First-principles data

| Formula | Symmetry | Theory | Adsorption energy of OH by RPBE [eV] | Adsorption energy of Cl by RPBE [eV] | Adsorption energy of Cl less that of OH by RPBE [eV] |
|---|---|---|---|---|---|
| Fe₄Ni₅(301) | I4/mmm, No. 139 | RPBE | -0.45 | -1.23 | -0.778 |
| B2 LaZn(110) | - | RPBE | -1.78 | -2.44 | -0.657 |